monoclinic K$_{2}$CoPt$_{2}$S$_{4}$ (C2/m, monoclinic) | HSE06 with independent particles, at long wavelengths | long-wave birefringence by independent particles on HSE06's bands: 0.269 | long-wave refractive index by independent particles on HSE06's bands: 2.40
monoclinic BaCrTeO$_{6}$ (C2, monoclinic) | HSE06 with independent particles, at long wavelengths | long-wave birefringence by independent particles on HSE06's bands: 0.115 | long-wave refractive index by independent particles on HSE06's bands: 1.92
CsSi8H (P21/m) | HSE06 with independent particles, at long wavelengths | long-wave birefringence by independent particles on HSE06's bands: 0.155
CoGa2S4 (I-4) | HSE06 with independent particles, at long wavelengths | long-wave birefringence by independent particles on HSE06's bands: 0.011 | long-wave refractive index by independent particles on HSE06's bands: 2.29
monoclinic BaNd$_{2}$MnSeS$_{4}$ (C2/m, monoclinic) | HSE06 with independent particles, at long wavelengths | long-wave birefringence by independent particles on HSE06's bands: 0.012 | long-wave refractive index by independent particles on HSE06's bands: 2.50
cubic Cs$_{2}$RbFeF$_{6}$ (Fm$\bar{3}$m, cubic) | HSE06 with independent particles, at long wavelengths | long-wave birefringence by independent particles on HSE06's bands: 0.000 | long-wave refractive index by independent particles on HSE06's bands: 1.51
orthorhombic AgMgF$_{5}$ (Imma, orthorhombic) | HSE06 with independent particles, at long wavelengths | long-wave birefringence by independent particles on HSE06's bands: 0.346 | long-wave refractive index by independent particles on HSE06's bands: 1.57